NiAgYB2C in No. 119
functional: SevenNet-l3i5 (machine-learned potential)
lowest optical-branch frequency at the BZ center (negative for an imaginary mode): -61.60 cm-1

Ni2GeSi in No. 26
functional: r²SCAN
formation energy per atom: -0.4 eV/atom